Calculations on an isolated Si impurity in Ru4Al3B2 in P4/mmm, #123 with r²SCAN (remark: it replaces Al) yield a heat of solution ΔH_sol at the solubility limit of -0.16 eV and a ΔV of -3.0 Å³ per solute atom.